Calculated properties

formula  system  theory  remark  ε(+1/-1) − E_VBM, a-HfO₂ [eV]
H interstitial near the amorphous HfO₂/amorphous Al₂O₃ interface  1.9 Å into the amorphous Al2O3 from interface 1, bonded to 1 O at charge +1, bonded to 2 Al at charge -1  HISS  one site in one model; not converged with the cell's size; the same calculation in HSE06 missed its lab check  4.48